First-principles data

r2SCAN predicts that MnGa [C2/m] has a Mn–Ga nearest-neighbor distance of 2.62 Å.

r2SCAN gives NiGe (nickel germanide) [P4/nmm, tetragonal] a Ni–Ge nearest-neighbor distance of 2.34 Å.